Calculated properties

- [Zn(C5H5N)(H2O)5]2+ (solvent: water), octahedral, singlet, ligand bound by 1 ring N; ligand, in any protonation state: pyridine: B3LYP-D4/C-PCM with no outer waters largest harmonic vibrational wave number ν̃ 3828 cm-1
- aqueous species SnF(OH)2⁻, trigonal pyramid, spin singlet: B3LYP-D4/C-PCM with no outer waters largest harmonic vibrational wave number ν̃ 3794 cm-1
- [CoCl3(OH)]²⁻ in aqueous solution, tetrahedral, quartet: B3LYP-D4/C-PCM with no outer waters largest harmonic vibrational wave number ν̃ 3796 cm-1
- aqueous [Ce(NH3)(OH)(H2O)6]²⁺, distorted square antiprismatic, doublet: B3LYP-D4/C-PCM with no outer waters largest harmonic vibrational wave number ν̃ 3869 cm-1
- [Cu(C3H6NO2)(H2O)](aq), distorted T-shaped, singlet, ligand bound by 1 amine N and 1 carboxyl O; ligand, in any protonation state: L-alaninate: B3LYP-D4/C-PCM with no outer waters largest harmonic vibrational wave number ν̃ 3813 cm-1
- [SiF5(OH)]²⁻ in aqueous solution, singlet octahedral complex: B3LYP-D4/C-PCM with no outer waters largest harmonic vibrational wave number ν̃ 3841 cm-1
- doubly charged C4H4O4 anion in the aqueous phase, singlet; ligand, in any protonation state: succinate: B3LYP-D4/C-PCM with no outer waters largest harmonic vibrational wave number ν̃ 3102 cm-1
- [ZrF2(OH)2(H2O)2](aq), distorted coordination octahedron, total spin 0: B3LYP-D4/C-PCM with no outer waters largest harmonic vibrational wave number ν̃ 3846 cm-1
- aqueous [Cu(NH3)3(OH)]⁺ ion, square planar, doublet: B3LYP-D4/C-PCM with no outer waters largest harmonic vibrational wave number ν̃ 3812 cm-1
- aqueous [Co(C6H6O7)(H2O)3], octahedral, quartet, ligand bound by 1 alcohol OH and 2 carboxyl O, protonated at carboxyl O and coordinated alcohol O; ligand, in any protonation state: citrate: B3LYP-D4/C-PCM with no outer waters largest harmonic vibrational wave number ν̃ 3829 cm-1
- aqueous [Ni(HSO4)(H2O)5]⁺ ion, octahedral, triplet, ligand bound by 1 sulfuryl O, protonated at sulfuryl O; ligand, in any protonation state: sulfate: B3LYP-D4/C-PCM with no outer waters largest harmonic vibrational wave number ν̃ 3823 cm-1
- [Ir(NO3)(H2O)5]2+ (solvent: water), octahedral, singlet, ligand bound by 1 O; ligand, in any protonation state: nitrate: B3LYP-D4/C-PCM with no outer waters largest harmonic vibrational wave number ν̃ 3754 cm-1
- aqueous [VO(O2)(OH)2]⁻, roughly square pyramidal, singlet, ligand bound by 2 O; ligand, in any protonation state: peroxide: B3LYP-D4/C-PCM with no outer waters largest harmonic vibrational wave number ν̃ 3777 cm-1
- aqueous species TaF5(OH)⁻, singlet octahedral complex: B3LYP-D4/C-PCM with no outer waters largest harmonic vibrational wave number ν̃ 3887 cm-1
- aqueous [In(C3H4N2)2(H2O)4]³⁺, octahedral, singlet, ligand bound by 2 ring N, protonated at ring N ×2; ligand, in any protonation state: imidazole: B3LYP-D4/C-PCM with no outer waters largest harmonic vibrational wave number ν̃ 3803 cm-1
- aqueous [MoOCl2(H2O)3], distorted octahedral, singlet: B3LYP-D4/C-PCM with no outer waters largest harmonic vibrational wave number ν̃ 3829 cm-1